First-principles data

HSE06 predicts that Al on Si's site next to F on O's site in α-quartz SiO2 [P3221] (in its lowest form at each charge) (remark: the supercell may bias an open shell's anisotropy; not checked against measurements) has a dΔE_f/dε for (001) in-plane biaxial strain (positive in tension), q = +1, ε_F = 0 at the VBM of -45 meV/%, a strain derivative of the defect formation energy for uniaxial stress along [100] (tensile strain positive), charge state +1, E_F at the VBM, minimum over defect orientations of -44 meV/% and a max. dE_f/dε over orientations (uniaxial stress ∥ [100], tensile ε > 0, q = +1, E_F = E_VBM) of 4 meV/%.
rev-vdW-DF2//r2SCAN+rVV10 gives the reaction O-H* + Ta(NtBu)(NEt2)3 → O-Ta(NtBu)(NEt2)2* + HNEt2 (first ligand exchange) on hydroxylated monoclinic-phase ZrO2 (001), bridging OH site density 7.5 per nm² (1.07 nm² cell) (remark: r2SCAN+rVV10 missed its lab check on barriers; a lower path may exist; crowded by its periodic images) an activation barrier relative to the adsorbed state of 0.52 eV, an apparent barrier referenced to separated reactants of -0.87 eV and an energy barrier of the reverse surface reaction, from adsorbed products of 0.65 eV.
DD-PBE0 on HSE06 geometries gives a pair made of Ga at the Ge position and Al at the Ge position in rutile germanium dioxide [P42/mnm] (charge -1, spin 1/2, about Cs symmetry, nucleus: Ge with 6 O at 1.86 to 1.93 Å, 3.32 Å from the atom with the most spin) a C_Q(⁷³Ge) of -23.0 MHz and a site spin magnetisation (Voronoi-cell integration) of -0.001 electrons.
binary-encounter-Bethe (BEB) theory on G0W0 levels//ωB97X-D3(BJ) predicts that gaseous NbI (name: niobium monoiodide) (remark: not checked against measurements) has a total electron ionization cross section at 50 eV of 13.5 Å², a total electron ionization cross section at 70 eV of 13.1 Å², a total electron ionization cross section at 100 eV of 11.9 Å², a total electron ionization cross section at 200 eV of 8.71 Å², a total electron ionization cross section at 500 eV of 4.82 Å² and a total electron ionization cross section at 1000 eV of 2.85 Å².
r2SCAN on HSE06 geometries predicts that a pair made of Ga on the As site and As on the Ga site in gallium arsenide (charge +1, spin 1/2, about Cs symmetry, nucleus: As with 4 Ga at 2.45 to 2.46 Å, 8.0 Å from the atom with the most spin, mean of 2 alike) (remark: probably depends on the cell's size; sensitive to the k-mesh; the isotropic part lacks core polarization; in a test radical the isotropic part was over 25% off the all-electron value) has a ⁷⁵As isotropic hyperfine coupling constant a_iso of 12.2 MHz and an axial hyperfine interaction parameter b for ⁷⁵As (where A∥ = a + 2b) of 9.63 MHz.
DD-RSH-CAM predicts that Cr at the Mg position in ordered Mg0.125Zn0.875Se [F-43m] (an ordered alloy) has a closest chromium–selenium distance, charge state +1 of 2.42 Å, a displacement of Cr from the lattice site in charge state +1 of 0.08 Å, a closest chromium–selenium distance, charge state 0 of 2.51 Å, a displacement of Cr from the lattice site in charge state 0 of 0.01 Å, a closest chromium–selenium distance, charge state -1 of 2.55 Å and a displacement of Cr from the lattice site in charge state -1 of 0.01 Å.
harmonic transition-state theory on r2SCAN+rVV10//rev-vdW-DF2 predicts that the reaction AlCpI* → Al(Cp)* + I* on Al/Co-terminated CoAl(110) (remark: the same calculation in rev-vdW-DF2 missed its lab check on barriers; an adsorbate's ring lies on the surface, and has nearly left its metal; close to its periodic image, so may depend on the cell's size; an earlier saddle may be higher; the slab's lower magnetic state isn't used) has a decadic logarithm of the forward rate coefficient in s⁻¹ at 200 °C of 7.7, a decadic logarithm of the forward rate coefficient in s⁻¹ at 300 °C of 8.4 and a decadic logarithm of the forward rate coefficient in s⁻¹ at 400 °C of 9.0.
r2SCAN+rVV10 gives InMe3 adsorbed on fluorinated α-Al2O3(0001), with 5.1 terminal F and 5.1 bridging F per nm² (coverage 0.73 per nm², intact) (remark: partly dissociated, with a bond stretched by over 18%; at best metastable, as a reacted form is lower in r2SCAN+rVV10; a bond of the surface opens) a shortest In(adsorbate)-F(surface) bond length of 2.36 Å, a shortest C(adsorbate)-Al(surface) bond length of 2.02 Å and a largest change in In-C bond length on adsorption of 0.485 Å.
r2SCAN + harmonic transition-state theory predicts that the oxygen vacancy near the interface of nitridation-treated SiO2 on the polar surfaces of 4H-SiC (2.1 Å into the amorphous SiO2 from interface 1, the Si face, (0001), of 4H-SiC against nitrided SiO2, total charge 0, reaction: Si-Si + HF → Si-F + H-Si) (remark: one path at one site in one model; an end point may not be fully relaxed; only H's modes are counted; no tunnelling; not checked against measurements) has a k_f,H/k_f,D at 125 °C of 4.1, a k_f,H/k_f,D at 400 °C of 2.5, a reverse-rate isotope ratio, H over D, at T = 125 °C of 2.7 and a reverse-rate isotope ratio, H over D, at T = 400 °C of 1.9.
r2SCAN+rVV10//rev-vdW-DF2 predicts that the reaction CH3CHOH* → CH3COH* + H* on Pt(111) (remark: not checked against measurements) has a Δ_rE for separately adsorbed species of -0.54 eV.
r2SCAN gives Au_i in amorphous HfSiO4 (charge +3, mean over cells' lowest sites) (remark: this method missed its lab check; a learned potential made the glass) a NN distance around Au of 1.97 Å.
r2SCAN predicts that an In atom (bonded to 5 O; to 6 O without the defect; 3.32 Å from the defect) at interstitial H (charge -1; as H on metal; nearest metals In at 1.7 Å, In at 2.7 Å, In at 2.9 Å, In at 3.3 Å and In at 3.4 Å) in amorphous In-Ga oxide (In:Ga = 2:1) (remark: such values missed their lab check, which had only other elements; a learned potential made the glass; usually not the lowest form at this charge; includes a lasting rearrangement of the glass) has a QCC C_Q for In-115 of 314 MHz and an EFG asymmetry parameter η of 0.47.
r2SCAN predicts that an O atom (of a hydroxyl; neighbours In at 2.18 Å (which has 4 O), In at 2.32 Å (6 O), In at 2.32 Å (6 O); H at 0.979 Å; 0.98 Å from the defect) at interstitial H (charge -1; as a hydroxyl; nearest metals In at 2.4 Å, In at 2.7 Å, In at 2.8 Å, In at 2.8 Å and Zn at 3.2 Å) in amorphous In-Zn mixed oxide with a molar In-to-Zn ratio of 5:1 (remark: such values missed their lab check; a learned potential made the glass; it may ionize in a larger cell; metals trap two of the electrons, and in HSE06 such forms are almost never as stable as charge +1; includes a lasting rearrangement of the glass) has an oxygen-17 quadrupolar coupling C_Q of -5.67 MHz and an EFG asymmetry parameter η of 0.29.
r2SCAN predicts that a pair made of Ge at the Si position and F at the C position in 4H-silicon carbide [P63mc] (4H polytype, charge +3, on the C site with 4 Si at 1.88 to 1.90 Å and the Si site with 4 C at 1.89 to 1.90 Å) has a Bader atomic charge at a single Si site (distance to defect centre: 3.8 Å) of 2.78 e, a 2-atom average of the Si net atomic charge (Bader) at 3.9 Å from the defect center of 2.77 e, a Bader atomic charge at a single C site (distance to defect centre: 3.9 Å) of -2.77 e and a 2-atom average of the C net atomic charge (Bader) at 4.0 Å from the defect center of -2.76 e.
r2SCAN+rVV10//rev-vdW-DF2 predicts that the elementary step CH3CH(CH3)OH* → CH3CH(CH2)OH* + H* on Cl-covered Rh(111) with 6.0 preadsorbed Cl atoms per nm² (1.01 nm² cell) (remark: the same calculation in rev-vdW-DF2 missed its lab check on clean surfaces' barriers; any barrier to entering the layer is left out; the slab's lower magnetic state isn't used) has an E_a,app (from the gas-phase reactant) of -0.25 eV.
rev-vdW-DF2 predicts that a bilayer of MoSiGeN4 (N-Ge-N-Mo-N-Si-N from the bottom) on WSi2N4 in AbBcBbA BaAcAaB stacking (sites lettered from the bottom, anions in capitals, strained to a common lattice) (remark: not checked against measurements) has a distance from the top atomic plane of the lower layer to the bottom atomic plane of the upper layer of 2.856 Å, a potential step ΔV (upper minus lower vacuum) of 633.2 mV, an in-plane rigid-layer mode frequency of 20.5 cm⁻¹ and a wavenumber of the rigid-layer breathing mode of 29.8 cm⁻¹.
HSE06 on r2SCAN geometries predicts that a Zn atom (bonded to 4 O; 3.63 Å from the defect) at an O vacancy (charge +2; the missing O was bonded to 1 Ga and 2 Zn; nearest metals Zn at 2.0 Å, Zn at 2.7 Å, Ga at 2.7 Å, Zn at 2.8 Å and Zn at 3.0 Å) in amorphous Ga-Zn mixed oxide with a molar Ga-to-Zn ratio of 1:5 (remark: such values missed their lab check; a learned potential made the glass; includes a lasting rearrangement of the glass) has a nuclear quadrupole coupling constant C_Q of ⁶⁷Zn of 41.6 MHz.
r2SCAN with semicore states gives an O atom (bonded to 3 In and 1 Ga at 1.93 to 2.17 Å) in amorphous In-Ga mixed oxide with a molar In-to-Ga ratio of 3:1 (defect-free, quenched sample 5) (remark: such values missed their lab check; a learned potential made the glass) an oxygen-17 quadrupolar coupling C_Q of -1.60 MHz.
RPBE gives a single Ag adatom at a densely packed step edge of Al(100) (remark: the same calculation in r2SCAN+rVV10 missed its lab check on barriers) a hop barrier on the terrace at the top of the step of 0.463 eV, a hop barrier for an adatom attached at the step's foot, moving along the step of 0.322 eV, an E_a for step descent by hopping (initial state at the upper step edge) of 0.491 eV, a saddle-point energy for hopping down the step relative to the terrace-diffusion saddle point of 0.026 eV, an energy barrier for an adatom at the upper step edge to descend by exchange with a step-edge atom of 0.706 eV and an ES barrier for descent by exchange, E_saddle(step) − E_saddle(terrace) of 0.241 eV.
rev-vdW-DF2 gives the transition state for diffusion of Cl into the Si-terminated C54-TiSi2(111) surface (axes a < b < c, 1.5 Cl atoms/nm², between its most stable site on the surface and that 2.15 to 4.3 Å deep) (remark: the clean surface is partly reconstructed; the saddle leads to a state with a displaced host atom) a Cl height above the topmost atoms of the clean surface of -2.71 Å, a nearest-neighbor Cl–Ti distance of 2.43 Å, a nearest-neighbor Cl–Si distance of 2.44 Å and a net charge on chlorine (Bader partitioning) of -0.88 e.
r2SCAN ΔSCF on r2SCAN+rVV10 geometries gives a C atom (in C4H11O3P; bonded to 2 H and 2 C; C-C 1.52 to 1.53 Å) of reacted BuPO3H2 (bonded to the surface, from which Cl came loose) on Si(100)-(2×1), with one Cl on each dimer atom (coverage 0.42 per nm²) (remark: not checked against measurements; other products may be lower) a core-level C 1s binding-energy shift (relative to C bonded to 2 H and 2 C in gaseous BuPO3H2, 1.52 and 1.52 Å from its heavy neighbours) of -0.36 eV, an initial-state part of the C 1s shift (relative to C bonded to 2 H and 2 C in gaseous BuPO3H2, 1.52 and 1.52 Å from its heavy neighbours) of 0.72 eV and a final-state (screening) part of the C 1s shift (relative to C bonded to 2 H and 2 C in gaseous BuPO3H2, 1.52 and 1.52 Å from its heavy neighbours) of -1.08 eV.
r2SCAN+rVV10 gives the reaction Si-C + HBr → Si-Br + H-C of one molecule with one Si-C bond in organosilicate glass (SiCOH) with 25% of its bridges as Si-CH2-Si (Si32C16O48H32 model) (lowest found in a search over such bonds) (remark: barely checked against measurements; the glass is a bond-switching model; probably about 0.2 eV too low, to judge by coupled cluster on molecules) a transition-state energy relative to the gas-phase molecule and pristine glass of 0.88 eV.
r2SCAN gives an interstitial Br atom in Al3 Ni2 [P-3m1] (Br takes a site of Ni and pushes that atom out, under 1 bar of Br2, if no compound forms) (remark: not checked against measurements; the lowest interstitial has a host atom off its site, which may take a high barrier to reach) a log10 of the bromine solubility (atoms per host atom) at 100 °C of -50.4, a log10 of the bromine solubility (atoms per host atom) at 400 °C of -29.8 and a log10 of the bromine solubility (atoms per host atom) at 800 °C of -20.1.
r2SCAN-D4/SMD//B3LYP-D4 with no outer waters predicts that the displacement of one H2O from [Co(H2O)6]²⁺(aq) by C8H4O4²⁻(aq) to form [Co(C8H4O4)(H2O)5](aq) (ligand, in any protonation state: phthalate) (remark: the same calculation in ωB97M-V/SMD missed its lab check; the method's mean absolute error on like measurements is 10.1 log units) has a log10 K_assoc at T = 25 °C of 13.2.